Simulation summary

monoclinic Ag2SiS3(001) with a monoclinic yttrium oxyorthogermanate (10-1) overlayer was studied in r2SCAN+rVV10 with HSE06 band edges, where its valence band discontinuity ΔEv (positive if higher in Y2GeO5) equals -1.98 eV and its conduction band discontinuity ΔEc (positive if higher in Y2GeO5) equals 1.37 eV. Within r2SCAN+rVV10 with HSE06 band edges, I-42m Cu2ZnSiTe4(001) on Pbcm CaNb2O4(100) is found to have a valence band discontinuity ΔEv (positive if higher in Cu2ZnSiTe4) of -0.03 eV and a conduction band discontinuity ΔEc (positive if higher in Cu2ZnSiTe4) of -1.24 eV. a HfRh3/InAlAs2(110) Schottky junction was studied in r2SCAN with HSE06 band edges (remark: this method failed its lab check), where its n-type SBH equals 0.51 eV and its p-type SBH equals 0.85 eV. Within HSE06, chalcopyrite silver gallium telluride (110) with a cubic gallium antimonide (110) overlayer (remark: not checked against measurements) is found to have a valence band discontinuity ΔEv (positive if higher in GaSb) of 0.52 eV and a conduction band discontinuity ΔEc (positive if higher in GaSb) of 0.10 eV. the MgS0.375Se0.625–zinc telluride heterointerface, (001) orientation, at the in-plane lattice constant of InP was studied in HSE06+SOC, where its conduction band discontinuity ΔEc (positive if higher in ZnTe) equals 0.395 eV, its valence band discontinuity ΔEv (positive if higher in MgS0.375Se0.625) equals -2.060 eV, its calculated Eg(MgS0.375Se0.625) equals 3.686 eV and its calculated Eg(ZnTe) equals 2.021 eV. iridium(111) on zircon-type yttrium phosphate (100) was studied in r2SCAN+rVV10, where its interface spacing equals 2.15 angstrom. Within r2SCAN with HSE06 band edges, largely disordered PtTl on amorphous ZrO2 with 2 O/nm² between them (remark: a learned potential made the glass; doubtful) is found to have a p-type SBH of 2.712 eV. Within r2SCAN+rVV10, a film of cubic Ta3Al2C(100) on tetragonal strontium peroxide (001) (remark: this method failed a lab check: work of separation) is found to have a work of separation per unit area of 6.86 J m⁻².